According to r²SCAN with HSE06 band edges, a Ni-on-Al substitution in ordered Ga₀.₂₅Al₀.₇₅P (space group P4̄3m, #215) (ordered alloy, at the chemical-potential limit that minimizes the defect formation energy, μ_Ni = -0.66 eV and μ_Al = -1.19 eV referenced to the elements) (remark: not converged with the cell's size; not checked against measurements) has an E_f(q = +1, EF = E_VBM) of 1.90 eV.